DFT results

α-aluminum(III) oxide, Cᵢ, charge +4, atom: Al with 5 O at 1.70 to 2.01 Å and 1 C at 2.18 Å, 2.2 Å from the defect by HSE06 ΔSCF on r²SCAN geometries (remark: such values missed their lab check, which had only other elements; metastable, as the same atoms form a lower defect) -> Al 2p binding energy shift with respect to the pristine bulk 2.27 eV